{"compound": "Ba2NF", "space_group": "P-3m1", "method": "GGA-PBE", "lowest optical phonon at the zone centre (negative if imaginary) [cm⁻¹]": 73.69, "mean electronic relative permittivity": 5.706, "long-wavelength refractive index (mean over directions)": 2.389}
{"compound": "CdZnO2", "space_group": "P3m1", "method": "LDA", "lowest optical phonon at the zone centre (negative if imaginary) [cm⁻¹]": 45.65}
{"compound": "HgSe", "space_group": "P3221", "method": "PET-OMAD-S (machine-learned potential)", "lowest optical phonon at the zone centre (negative if imaginary) [cm⁻¹]": 27.11}
{"compound": "ordered In0.5Ga0.5Se0.5Te0.5", "space_group": "P-3m1", "system": "+2% equibiaxial strain in (0001), other strain components zero", "method": "MACE-MPA-0+D3(BJ) (machine-learned potential)", "lowest optical phonon at the zone centre (negative if imaginary) [cm⁻¹]": 16.06}
{"compound": "cubic strontium titanate", "system": "+3% isotropic strain within the (001) plane", "method": "GGA-PBEsol", "lowest optical phonon at the zone centre (negative if imaginary) [cm⁻¹]": -228.3, "mean electronic relative permittivity": 6.438, "measured": "unstrained SrTiO3 (perovskite, Pm-3m): electronic permittivity 5.2"}
{"compound": "Bi2 Ni3 Sn2", "space_group": "Cm", "method": "LDA", "lowest optical phonon at the zone centre (negative if imaginary) [cm⁻¹]": 78.62}
{"compound": "CSi2O6", "space_group": "C222", "method": "GGA-PBE", "lowest optical phonon at the zone centre (negative if imaginary) [cm⁻¹]": -141.1, "mean electronic relative permittivity": 2.571}
{"compound": "D022 titanium trialuminide", "system": "1.5 GPa", "method": "EAM (force field)", "remark": "doubtful: it relaxed to a cell whose proportions differ from the given one's by over 8%", "lowest optical phonon at the zone centre (negative if imaginary) [cm⁻¹]": 229.3}
{"compound": "As5 Ga4 In2 P1", "space_group": "Pm", "method": "PET-MAD-S 1.6 (machine-learned potential)", "lowest optical phonon at the zone centre (negative if imaginary) [cm⁻¹]": 46.64}
{"compound": "Ag1 Cs2 K3 O2 Te1", "space_group": "P-4m2", "method": "GGA-PBEsol", "lowest optical phonon at the zone centre (negative if imaginary) [cm⁻¹]": 21.42}
{"compound": "ordered InSe0.5S0.5", "space_group": "R3m", "system": "+1.5% strain applied along the [0001] axis", "method": "PET-OMat-S+D3(BJ) (machine-learned potential)", "lowest optical phonon at the zone centre (negative if imaginary) [cm⁻¹]": 46.23}
{"compound": "CaGa2H2", "space_group": "P-3m1", "method": "PET-OMat-S (machine-learned potential)", "lowest optical phonon at the zone centre (negative if imaginary) [cm⁻¹]": 66.11}
{"compound": "AlVC2", "space_group": "R3m", "method": "GGA-PBE", "lowest optical phonon at the zone centre (negative if imaginary) [cm⁻¹]": 206.3}
{"compound": "ordered Cd0.5Hg0.5S0.5Te0.5", "space_group": "R3m", "system": "0.5 GPa", "method": "MACE-MPA-0 (machine-learned potential)", "lowest optical phonon at the zone centre (negative if imaginary) [cm⁻¹]": 22.42}
{"compound": "CaV2O6 (calcium metavanadate)", "space_group": "C2/m", "system": "1.5 GPa", "method": "GGA-PBE", "lowest optical phonon at the zone centre (negative if imaginary) [cm⁻¹]": 105.8, "mean electronic relative permittivity": 4.029, "long-wavelength refractive index (mean over directions)": 2.007}
{"compound": "MnCrTi2O6", "space_group": "R3", "method": "MACE-MPA-0 (machine-learned potential)", "lowest optical phonon at the zone centre (negative if imaginary) [cm⁻¹]": -79.04}